Calculated properties

1. Ag1 C1 La2 Mn1 (P4/mmm, #123): r²SCAN+SOC magnetic anisotropy constant 0.24 MJ/m³, magnetic anisotropy energy 0.17 meV per magnetic atom